DFT results

Formula, Symmetry, Functional, Remark, Formation enthalpy [eV per atom]
monoclinic WCuS4, #13, DFT (LDA), doubtful: it includes the strain energy of another functional's geometry, -0.39
tetragonal Pt2BaAs, #122, r2SCAN+SOC, -, -0.86
alpha-BaZrP2O8, C2/m, r2SCAN+D3(BJ), -, -3.10
tetragonal YSeF, #129, DFT-r2SCAN, -, -2.71
hexagonal NiTiSi, #189, DFT-HSE06, doubtful: it includes the strain energy of another functional's geometry, -0.84
rhombohedral Ta4Ti, #166, DFT-HSE06, -, 0.05
Ru4CuPtAl6, C2/m, SCAN, doubtful: it includes the strain energy of another functional's geometry, -0.96
tetragonal ZnBeSi2P4, #82, DFT (LDA), doubtful: it includes the strain energy of another functional's geometry, -0.35